Simulation summary

Task: estimate the DFT (r2SCAN) result for TbCu2Ge2 (space group I4/mmm).
Answer: bulk modulus B<sub>0</sub> 112 GPa

Q: What does r²SCAN shifted to the HSE06 gap give for monoclinic AgTeO<sub>3</sub> (space group P2<sub>1</sub>/m, no. 11)?
A: The direct absorption edge (α = 1 μm⁻¹) is 3.01 eV, the theoretical optical absorption onset relative to E<sub>g</sub> is 0.32 eV, the direct absorption edge (α = 10 μm⁻¹) is 3.49 eV, the direct contribution to the absorption coefficient at 589 nm is 0.00 per μm and the maximum theoretical PV efficiency for a 0.5-micrometer-thick absorber (direct absorption only) is 4.4 %.

Task: estimate the DFT (r2SCAN) result for trigonal MgRuF<sub>6</sub> (space group P-31c, no. 163).
Answer: valence-band separation E<sub>v1</sub> − E<sub>v2</sub> within the VBM spin channel 0.63 eV

Q: What does r²SCAN+rVV10 give for BaAgTaSe4 (space group P21/m)?
A: The average atomic basin volume of silver from Bader analysis is 21.8 Å^3, the average atomic basin volume of barium from Bader analysis is 28.2 Å^3, the average atomic basin volume of tantalum from Bader analysis is 15.2 Å^3 and the average atomic basin volume of selenium from Bader analysis is 33.9 Å^3.